{"formula": "cleavage of SiH4* into SiH3* + H* on a CoSi2(111) slab terminated by Si and pre-covered by 1.8 PF3 per nm²", "case": "1.12 nm² of surface per periodic cell", "xc": "rev-vdW-DF2", "Si-H distance in the transition state (breaking bond) [Å]": 1.54, "magnitude of the transition state's imaginary frequency (rigid slab) [cm-1]": 145, "net Bader charge on the adsorbate in the transition state [e]": 0.03, "zero-point correction to the forward barrier [eV]": -0.04}
{"formula": "the reaction SiH4* + Br* → SiH3* + HBr* on Sc/Si-terminated ScSi(010) (axes c < a < b)", "xc": "rev-vdW-DF2", "Si-H distance in the transition state (breaking bond) [Å]": 3.18, "H-Br distance in the transition state (forming bond) [Å]": 1.48, "magnitude of the transition state's imaginary frequency (rigid slab) [cm-1]": 99, "net Bader charge on the adsorbate in the transition state [e]": -1.27, "zero-point correction to the forward barrier [eV]": -0.13}
{"formula": "surface reaction Si2H6* → SiH3SiH2* + H* on CoSi (100), Co/Si-terminated, carrying 1.9 Cp per nm² beforehand", "case": "1.56 nm² of surface per periodic cell", "xc": "rev-vdW-DF2", "Si-H distance in the transition state (breaking bond) [Å]": 2.53, "magnitude of the transition state's imaginary frequency (rigid slab) [cm-1]": 412, "net Bader charge on the adsorbate in the transition state [e]": -0.19, "zero-point correction to the forward barrier [eV]": -0.05}
{"formula": "reaction Si2H6* + F* → SiH3SiH2* + HF* on Si-terminated tetragonal WSi2(112) precovered with 14.5 F per nm²", "case": "1.24 nm² of surface per periodic cell", "xc": "rev-vdW-DF2", "remark": "the layer has a lower arrangement that the search missed; the surface itself rearranges; the layer rearranges into a higher form than its reference, and a lower one may exist; may include a further rebuilding of the surface", "Si-H distance in the transition state (breaking bond) [Å]": 1.86, "H-F distance in the transition state (forming bond) [Å]": 1.17, "magnitude of the transition state's imaginary frequency (rigid slab) [cm-1]": 880, "net Bader charge on the adsorbate in the transition state [e]": -0.16, "zero-point correction to the forward barrier [eV]": -0.09}
{"formula": "reaction SiH4* + F* → SiH3* + HF* on Ru/Si-terminated CsCl-type RuSi(110) precovered with 12.3 F per nm²", "case": "0.97 nm² of surface per periodic cell", "xc": "rev-vdW-DF2", "remark": "the layer has a lower arrangement that the search missed; the surface itself rearranges; the layer rearranges into a lower form than its reference; may include a further rebuilding of the surface", "Si-H distance in the transition state (breaking bond) [Å]": 2.28, "H-F distance in the transition state (forming bond) [Å]": 1.35, "magnitude of the transition state's imaginary frequency (rigid slab) [cm-1]": 979, "net Bader charge on the adsorbate in the transition state [e]": -0.03, "zero-point correction to the forward barrier [eV]": -0.09}
{"formula": "the reaction SiH3Cl* → SiH2Cl* + H* on Si-terminated MnP-type RhSi(011) (axes b < a < c) precovered with 12.6 Si per nm²", "case": "1.58 nm² cell", "xc": "rev-vdW-DF2", "remark": "the search may have missed a lower arrangement of the layer", "Si-H distance in the transition state (breaking bond) [Å]": 1.68, "magnitude of the transition state's imaginary frequency (rigid slab) [cm-1]": 115, "net Bader charge on the adsorbate in the transition state [e]": -0.28, "zero-point correction to the forward barrier [eV]": -0.08}
{"formula": "the reaction SiHCl3* → SiCl3* + H* on Ni-terminated δ-Ni2Si(100) (axes b < a < c) precovered with 13.4 Si per nm²", "case": "1.05 nm² cell", "xc": "rev-vdW-DF2", "remark": "the surface itself rearranges", "Si-H distance in the transition state (breaking bond) [Å]": 1.55, "magnitude of the transition state's imaginary frequency (rigid slab) [cm-1]": 86, "net Bader charge on the adsorbate in the transition state [e]": -0.25, "zero-point correction to the forward barrier [eV]": -0.05}